Calculated properties

## clean Cu(111), reaction C4H9S* + H2 → Et2S + H* at a full inhibitor layer of diethyl sulfide (bound by Et2S → C4H9S* + ½ H2; 2.7 per nm²), in-plane cell area 1.48 nm², pressure of the gas 10 Pa
transition-state theory on rev-vdW-DF2//r2SCAN+rVV10 results
remark: r2SCAN+rVV10 missed its lab check on layers' densities and losses
log10(k_rev/s⁻¹) at 250 °C: 0.5
log10 of the fraction of impinging molecules that react at 250 °C: -7.8

## clean Pt(111), reaction MoCl5 → MoCl4* + Cl* at a full inhibitor layer of pyridine (bound by pyridine → C5H4N* + ½ H2; 4.2 per nm²), in-plane cell area 1.67 nm², pressure of the gas 10 Pa
transition-state theory on rev-vdW-DF2//r2SCAN+rVV10 results
remark: not checked against measurements; a product has no bond to the surface, and might desorb; each molecule is taken to wait as the bound ion; with estimated vibrations
log10(k_rev/s⁻¹) at 400 °C: 9.5

## bare TiSi₂ (C54) (001), reaction C4H7O* → C3H7* + CO* at a full inhibitor layer of butanal (bound by butanal → C4H7O* + H*; 3.8 per nm²), slab cell with a surface area of 1.57 nm²
transition-state theory on r2SCAN+rVV10 results
remark: this method missed its lab check on layers' densities and losses; the products may lie far above their lowest places; the slab has a lower form; with estimated vibrations
log10(k_rev/s⁻¹) at 250 °C: 10.5

## amorphous WO3 with 4.1 OH per nm² (a model of tungsten's native oxide), carrying the product of O-H* + Mo(cht)(CO)3 → O-Mo(CO)3(cht·H)*, reaction Mo(CO)3(cht·H)* + H2 → MoH(CO)3* + cht·H2, in-plane cell area 1.46 nm², pressure of the gas 10 Pa
transition-state theory on optB88-vdW//r2SCAN+rVV10 results
remark: not checked against measurements; a higher saddle may lie on the way; one patch of a glass that a learned potential made; other bonds change too; the precursor's own reaction is doubtful
log10(k_rev/s⁻¹) at 250 °C: 1.0

## Cl-passivated Si(100)-2×1 with each dimer atom bonded to one Cl, reaction RuO4 → RuO3* + O* (opening one of the surface's Si-Si bonds, with one of its O inserted into a bond of the surface), in-plane cell area 1.18 nm², pressure of the gas 10 Pa
transition-state theory on r2SCAN+rVV10 results
remark: this method missed its lab check on sticking probabilities; a higher saddle may lie on the way; a lower, reacted state exists; a structure isn't fully relaxed; the product isn't quite the equation's
log10(k_rev/s⁻¹) at 250 °C: 8.0

## amorphous HfO₂ surface with an OH density of 6.7 nm⁻², reaction [C2H5O]* + Hf(NEtMe)4 → NEtMe* + [C2H5O]Hf(NEtMe)3 (Hf(NEtMe)4 = tetrakis(ethylmethylamido)hafnium) at a full inhibitor layer of ethanol (bound by EtOH + OH* → C2H5O* + H2O; 5.9 per nm²), in-plane cell area 1.19 nm², pressure of the gas 10 Pa
transition-state theory on rev-vdW-DF2//r2SCAN+rVV10 results
remark: not checked against measurements; from a constrained structure, not a true saddle; one patch of a glass that a learned potential made; with estimated vibrations
log10(k_rev/s⁻¹) at 250 °C: -9.8
log10 of the fraction of impinging molecules that react at 250 °C: -33.4

## clean Mo(110), reaction CoCp(CO)2 → C7H4CoO2* + H* (by C-H scission; CoCp(CO)2 = dicarbonyl(cyclopentadienyl)cobalt), in-plane cell area 1.12 nm², pressure of the gas 10 Pa
transition-state theory on optB88-vdW//r2SCAN+rVV10 results
remark: r2SCAN+rVV10 missed its lab check on sticking probabilities; with estimated vibrations
log10(k_rev/s⁻¹) at 250 °C: 5.9
log10 of the fraction of impinging molecules that react at 250 °C: 0.0

## bare cubic TaN(100), distorted, reaction Hf(NMe2)4 → C8H23HfN4* + H* (by C-H scission, on the surface's metal atoms; Hf(NMe2)4 = tetrakis(dimethylamido)hafnium), 1.54 nm² cell, gas at 10 Pa
transition-state theory on optB88-vdW//r2SCAN+rVV10 results
remark: r2SCAN+rVV10 missed its lab check on sticking probabilities; a structure isn't fully relaxed; its electronic state is in doubt; the ideal slab's distortion is peculiar to this cell
log10(k_rev/s⁻¹) at 250 °C: 2.4
log10 of the fraction of impinging molecules that react at 250 °C: 0.0

## OH-terminated wz-CoO(0001), 5.7 bridge-bonded OH per nm², a model for cobalt's native oxide, reaction Ru(tmm)(CO)3 → Ru(tmm)(CO)2* + CO (Ru(tmm)(CO)3 = tricarbonyl(trimethylenemethane)ruthenium) at a full inhibitor layer of butylphosphonic acid (bound by BuPO3H2 → PC4H10O3* + H*; 2.8 per nm²), less one molecule per cell,, in-plane cell area 1.40 nm², pressure of the gas 10 Pa
transition-state theory on rev-vdW-DF2//r2SCAN+rVV10 results
remark: not checked against measurements; a product has no bond to the surface, and might desorb; an unconfirmed saddle; this method nearly closes the oxide's gap; with estimated vibrations
log10(k_rev/s⁻¹) at 250 °C: 2.7

## clean Ru(0001), reaction C8H18O3P* + H2O → OctPO3H2 + OH* at a full inhibitor layer of octylphosphonic acid (bound by OctPO3H2 → PC8H18O3* + ½ H2; 5.7 per nm²), in-plane cell area 1.57 nm², pressure of the gas 10 Pa
transition-state theory on r2SCAN+rVV10 results
remark: this method missed its lab check on layers' densities and losses; a higher saddle may lie on the way; other bonds change too
log10(k_rev/s⁻¹) at 250 °C: 12.4
log10 of the fraction of impinging molecules that react at 250 °C: -29.4

## AlN(0001), with NH2 on three in four of the top Al atoms and NH3 on the rest, carrying the product of N-H* + MoO2Br2 → N-MoO2Br* + HBr, reaction MoO2Br* + H2 → MoHO2* + HBr, 1.00 nm² cell, gas at 10 Pa
transition-state theory on rev-vdW-DF2//r2SCAN+rVV10 results
remark: not checked against measurements; an unconfirmed saddle; the adsorbed by-product has given its proton to another atom; the polar slab has an unscreened field; the precursor's own reaction is doubtful; with estimated vibrations
log10(k_rev/s⁻¹) at 250 °C: 11.8

## amorphous Al₂O₃ surface with an OH density of 7.2 nm⁻², reaction butanal → butanal* (bound by its C and its O, with one of the surface's OH pulled off it and onto the C in the product's settled form), in-plane cell area 1.11 nm², pressure of the gas 10 Pa
transition-state theory on optB88-vdW//r2SCAN+rVV10 results
remark: r2SCAN+rVV10 missed its lab check on sticking probabilities; one patch of a glass that a learned potential made; the slab has a lower form
log10(k_rev/s⁻¹) at 250 °C: 1.7